GaFI$_{2}$ + HI → GaI$_{3}$ + HF protolysis transition state in the gas phase, singlet-state reaction by ωB97X-D3(BJ) -> absolute value of the imaginary frequency 579 cm⁻¹, sum of Hirshfeld atomic charges Σq over the fragment from reactant 1 -0.15 e
transition state of the gas-phase abstraction SiH(N(CH3)2)3 + CH3 → Si(N(CH3)2)3 + CH4, via the spin-doublet route by ωB97X-D3(BJ) -> absolute value of the imaginary frequency 1192 cm⁻¹, sum of Hirshfeld atomic charges Σq over the fragment from reactant 1 0.06 e, net spin population (α − β) on the first reactant moiety 0.40
transition state for gas-phase ligand exchange between CoCl$_{2}$ and Si$_{2}$H$_{6}$ to give CoHCl and SiH$_{3}$SiH$_{2}$Cl, quartet PES by ωB97X-D3(BJ) -> absolute value of the imaginary frequency 228 cm⁻¹, Co–Si bond length for the shorter additional bond between the two reactants 2.65 Å, Mayer bond order of the shorter additional Co-Si bond between the two reactants 0.28, d(Co–Si) of the longer extra bond linking the two reactants 2.70 Å, Co-Si Mayer bond index for the longer of the additional bonds between the reactant fragments 0.27, additional inter-reactant Co–H bond distance 1.86 Å
transition state of the gas-phase abstraction Rh(Me-amd)(CO)2 + Br → Rh(CH3NC(CH2)NCH3)(CO)2 + HBr, doublet path; Me-amd: N,N'-dimethylacetamidinate by ωB97X-D3(BJ) -> absolute value of the imaginary frequency 474 cm⁻¹, sum of Hirshfeld atomic charges Σq over the fragment from reactant 1 0.14 e, net spin population (α − β) on the first reactant moiety 0.73
the transition state of the gas-phase protolysis GeCl2(OCH3)2 + CH3OH → GeCl(OCH3)3 + HCl, singlet path by ωB97X-D3(BJ) -> absolute value of the imaginary frequency 190 cm⁻¹, sum of Hirshfeld atomic charges Σq over the fragment from reactant 1 -0.19 e
transition state of the gas-phase protolysis MoH(NH2)Cp2 + NH3 → Mo(NH2)2Cp2 + H2, singlet-state reaction by ωB97X-D3(BJ) -> absolute value of the imaginary frequency 1196 cm⁻¹, additional inter-reactant Mo–H bond distance 1.88 Å, Mayer bond order of the extra molybdenum–hydrogen bond connecting the two reactant fragments 0.20, sum of Hirshfeld atomic charges Σq over the fragment from reactant 1 0.03 e
the transition state of the gas-phase protolysis Ta(NH2)2Br3 + NH3 → Ta(NH2)3Br2 + HBr, singlet path by ωB97X-D3(BJ) -> absolute value of the imaginary frequency 346 cm⁻¹, sum of Hirshfeld atomic charges Σq over the fragment from reactant 1 -0.04 e
TS1 structure for attack of HF on In(OH)$_{2}$(H$_{2}$O)-OIn(OH)$_{2}$(H$_{2}$O) (a molecular model of In$_{2}$O$_{3}$) leading to In–O cleavage in water, 3 further explicit waters, etchant at 1 mol/L, a path on which the metal first binds the new group; at this point: In-F forms by B3LYP-D4/C-PCM -> absolute value of the imaginary frequency 103 cm⁻¹, length of the forming In–F bond 2.539 Å
Ta(CH$_{3}$O)$_{4}$(OH) + H$_{2}$O → Ta(CH$_{3}$O)$_{3}$(OH)$_{2}$ + CH$_{3}$OH protolysis transition state in the gas phase, singlet-state reaction by ωB97X-D3(BJ) -> absolute value of the imaginary frequency 851 cm⁻¹, sum of Hirshfeld atomic charges Σq over the fragment from reactant 1 0.00 e
fifth transition state in the aqueous cleavage of the Si-N bond of Si(NH2)3-N(SiH3)2 (a cluster model of silicon nitride) by water (helped by H3PO4), 3 further explicit waters, etchant at 1 mol/L, associative path; at this point: H transfer by B3LYP-D4/C-PCM -> absolute value of the imaginary frequency 255 cm⁻¹
the transition state of the gas-phase oxidative addition Ru(CH2CHCH2)2 + CH3CH2I → Ru(CH2CHCH2)2(C2H5)I, singlet path by ωB97X-D3(BJ) -> absolute value of the imaginary frequency 119 cm⁻¹, additional inter-reactant Ru–H bond distance 1.75 Å, Mayer bond order of the extra ruthenium–hydrogen bond connecting the two reactant fragments 0.27, sum of Hirshfeld atomic charges Σq over the fragment from reactant 1 -0.12 e
transition state of the gas-phase ligand exchange Ga(CH3)3 + Si(CH3)3(N(CH3)2) → Ga(N(CH3)2)(CH3)2 + Si(CH3)4, singlet-state reaction by ωB97X-D3(BJ) -> absolute value of the imaginary frequency 222 cm⁻¹, additional inter-reactant Ga–Si bond distance 2.82 Å, Mayer bond order of the extra gallium–silicon bond connecting the two reactant fragments 0.13, sum of Hirshfeld atomic charges Σq over the fragment from reactant 1 0.02 e
TS of the protolysis Ti(CH3)Cl3(g) + (CH3)2NNH2(g) → Ti(CH3N(CH3)NH)(CH3)Cl2(g) + HCl(g), on the S = 0 spin surface by ωB97X-D3(BJ) -> absolute value of the imaginary frequency 107 cm⁻¹, sum of Hirshfeld atomic charges Σq over the fragment from reactant 1 -0.43 e
TS of the oxidative addition PtCl2(CO)(g) + HBr(g) → PtHBrCl2(CO)(g), on the S = 0 spin surface by ωB97X-D3(BJ) -> absolute value of the imaginary frequency 640 cm⁻¹, additional inter-reactant C–Br bond distance 4.32 Å, Mayer bond order of the extra carbon–bromine bond connecting the two reactant fragments 0.13, sum of Hirshfeld atomic charges Σq over the fragment from reactant 1 0.01 e
the transition state of the gas-phase abstraction Ga(CH3)3 + O → Ga(CH2)(CH3)2 + OH, triplet path by ωB97X-D3(BJ) -> absolute value of the imaginary frequency 1535 cm⁻¹, additional inter-reactant Ga–O bond distance 1.87 Å, Mayer bond order of the extra gallium–oxygen bond connecting the two reactant fragments 0.86, additional inter-reactant C–O bond distance 2.37 Å, Mayer bond order of the extra carbon–oxygen bond connecting the two reactant fragments 0.14, sum of Hirshfeld atomic charges Σq over the fragment from reactant 1 0.34 e
transition state for the oxidative addition reaction Ni(CO)$_{3}$ + HF → NiHF(CO)$_{3}$ in the gas phase, singlet-state reaction by ωB97X-D3(BJ) -> absolute value of the imaginary frequency 726 cm⁻¹, sum of Hirshfeld atomic charges Σq over the fragment from reactant 1 0.29 e